Computed values

Within HSE06, Al1 Cd1 Li1 Te3 (Cm, #8) (remark: doubtful) is found to have a harmonic average of the effective mass of holes over crystal directions of 0.433 m_e.
C₆H₅FN₂S₂ (P2₁/c, #14) was studied in rVV10 (remark: doubtful), where its harmonic average of the effective mass of holes over crystal directions equals 3.581 m_e.
Au1 Ge1 In1 S2 Se2 (C2, #5) (-1.6% uniaxial strain parallel to [100]) was studied in LDA (remark: doubtful), where its harmonic average of the effective mass of holes over crystal directions equals 0.236 m_e.
C₃H₆N₈O₆ (P1̄, #2) (at 2 GPa) was studied in HSE06+D3(BJ) (remark: doubtful), where its harmonic average of the effective mass of holes over crystal directions equals 4.030 m_e.
Al1 Nb1 O4 (P2/c, #13) was studied in TASK (remark: doubtful), where its harmonic average of the effective mass of holes over crystal directions equals 2.027 m_e.
Within PBEsol, Cd3Be5S4Se4 (P3m1) is found to have a harmonic average of the effective mass of holes over crystal directions of 0.365 m_e.
Within r2SCAN, wurtzite-stannite Cu₂CdGeS₄ (Pmn2₁, #31) (+0.8% uniaxial strain parallel to [001]) is found to have a harmonic average of the effective mass of holes over crystal directions of 0.478 m_e, an E_strain of 0.439 meV per atom and a uniaxial stress (tension positive) of 0.955 GPa.
Within r2SCAN, F1 Se1 Y1 (P6₃/mmc, #194) is found to have a harmonic average of the effective mass of holes over crystal directions of 0.495 m_e.